formula; symmetry; system; functional; result
Al₂Cu₄NiTi; Pmmm, #47; (010) in-plane biaxial strain of -1%; HSEsol; density of states within about 0.2 eV of the Fermi energy 0.407 states/eV per atom
CS₂; Pbcn, #60; -; LDA; volume 22 Å³/atom
Mo₃Ti₄; C2/m, #12; (100) in-plane biaxial strain of +3%; PBEsol; calculated VBM–CBM gap 0.0 eV
GaGeNaO₄; I4̄, #82; -; PBEsol; θ_D from the mean sound velocity 332.4 K
Co₃Nb₂Ni; R3̄m, #166; -; r2SCAN; "ρ 9.367 g/cm3; average nearest-neighbor distance 2.485 Å; lattice parameter a 4.748 Å; lattice constant c 11.48 Å; mean bond length between the Ni site and its 6 nearest neighbours 2.353 Å"
Bi₂O₆Te; Cmce, #64; uniaxial strain ε = +1% along [010]; MACE-MPA-0 (machine-learned potential); volume 14 Å³/atom
HgSe₂Zn; Cm, #8; Cm-ordered, unlike-pair fraction 54%; PET-OMAD-S (machine-learned potential); "shear modulus (VRH average) 19.28 GPa; Young's modulus E in the Hill approximation 51.79 GPa; highest Γ-point phonon frequency of the simulation cell 216.1 cm-1; relative energy taking the Cm atomic ordering with 58% unlike-species pairs as zero 9.172 meV/atom; VRH Poisson's ratio 0.343; polycrystalline longitudinal sound velocity 3.414 km s⁻¹"
FeMoV₆; P4/mmm, #123; -; PET-OMat-S (machine-learned potential); incompressibility 198 GPa
FeGe₂Sc₂Zn₄; I4/mmm, #139; lattice fixed to that of Sc₂FeAl₄Ge₂; r2SCAN; "density of states within about 0.2 eV of the Fermi energy 0.398 states/eV per atom; degree of spin polarisation around E_F -18.40 %; shear modulus (VRH average) 47.75 GPa; Young's modulus E in the Hill approximation 122.0 GPa; elastic stiffness coefficient c11 156.8 GPa; elastic stiffness coefficient c12 30.72 GPa"
AlFeTi; I4mm, #107; -; PBEsol; total magnetic moment per atom 0.3 μB/atom
Co₅MoPtTa; P4/mmm, #123; -; PBEsol; lowest zone-center optical phonon frequency (negative if imaginary) 109.1 cm-1
Gd₂GeNi₈Sn; Immm, #71; -; PET-OMat-S (machine-learned potential); ΔH_f -0.4 eV atom⁻¹